Calculated properties

the zinc tin oxide Zn2Sn3O8 (space group C2/m, No. 12) was studied in HSE06 hybrid DFT, where its calculated VBM–CBM gap equals 3.13 eV.
Within r2SCAN meta-GGA, the (10-10) surface of β-Ge3N4 (space group P63/m) (remark: may be polar) is found to have a γ_surf of 1.77 J/m².
FeSbSe (space group P21/c, No. 14) was studied in perturbation theory (r2SCAN), where its electronic contribution to the dielectric constant as entered in AMSET equals 23.4.
Within HSE06 hybrid DFT, La2O2Te (space group P-3m1, No. 164) is found to have a BTE-calculated a-axis lattice thermal conductivity κ_L at T = 300 K at the HSE06 level of 7.12 W m⁻¹ K⁻¹, a lattice thermal conductivity κ_b at 300 K from HSE06 BTE calculations of 7.12 W m⁻¹ K⁻¹, a component of the lattice thermal conductivity tensor along c at 300 K (DFT-HSE06, BTE) of 8.50 W m⁻¹ K⁻¹, a Λ at κ_cum/κ_L = 0.5 (HSE06 phonon BTE, 300 K) of 32.7 nm, an average lattice thermal conductivity without isotope scattering at 300 K from the Boltzmann transport equation using HSE06 of 7.70 W m⁻¹ K⁻¹ and a Γ_4ph/Γ_total of heat-carrying phonons (HSE06, 300 K) of 6 %.
Within r2SCAN meta-GGA, the lithium zinc fluoride LiZn2F5 (space group C2/c, No. 15) is found to have an average volume per atom of 11.0 Å3/atom.
Within r2SCAN meta-GGA, Cu6Zn2Ge (space group Cmcm) is found to have a r2SCAN logarithmically averaged phonon energy ħω_log of 14.3 meV and a λ × mean-squared phonon energy of 97.3 meV².
The (110) facet of strontium rhodium hafnium oxide Sr2RhHfO6 (space group P21/c, No. 14) was studied in r2SCAN meta-GGA, where its γ_surf equals 1.32 J/m².
Within r2SCAN meta-GGA, the (110) facet of silver zinc gallium telluride AgZnGaTe3 (space group I-42d, No. 122) is found to have an E_vac − E_VBM of 5.37 eV.